Computed values

Crystal  Case  Functional  Remark  Atomic s spin population ρ_s in the PAW sphere [electrons]  on-site p spin magnetisation within the PAW radius [electrons]
a-InGaZnO4  O atom (neighbours Ga at 1.83 Å (which has 4 O), Zn at 2.07 Å (4 O), In at 2.18 Å (5 O); H at 2.06 Å; 2.06 Å from the defect) at interstitial H (charge 0; as H on metal; nearest metals Zn at 2.0 Å, Ga at 2.5 Å, Zn at 2.6 Å, Ga at 2.8 Å and Ga at 3.2 Å)  LAK on r2SCAN geometries  a learned potential made the glass; the structure isn't a minimum in HSE06; this form is never the stable one in HSE06  0.012  0.138